First-principles data

According to DFT-r2SCAN, CaLa$_{2}$O$_{4}$ (space group Pnma, orthorhombic) has a mean Bader effective charge Q$_{B}$ of Ca of 1.58 e, a mean Bader effective charge Q$_{B}$ of La of 2.05 e and a mean Bader effective charge Q$_{B}$ of O of -1.42 e. At the r2SCAN+U level, Cs$_{2}$Cu$_{3}$FeF$_{12}$ (space group P1, triclinic) shows a theoretical smallest valence-to-conduction band separation at the same k-point of 0.86 eV.